Simulation summary

| compound | space group | system | method | result |
|---|---|---|---|---|
| MgAu2F8 | C2/m | sheet, 1 layer | HSE06+D3 | average nearest-neighbor distance ⟨d_NN⟩ 1.923 Å; thickness t measured between outermost atomic centres 2.977 Å; a 6.490 Å; lattice constant b 8.967 Å |
| B₂Mn₂Zr | I4/mmm | (1 0 0) surface plane, d_slab = 10.1 Å | r²SCAN | average nearest-neighbor distance ⟨d_NN⟩ 2.096 Å; film thickness t from the outermost nuclear positions 9.025 Å; minimum distance between any two atoms 1.659 Å |